tetragonal CrOF2 (space group P4/mmm) by MS0 (remark: not the ground state) → ΔEf -2.36 eV atom⁻¹
Ca2GeO4 (space group P21/c) by r2SCAN meta-GGA → ΔEf -2.79 eV atom⁻¹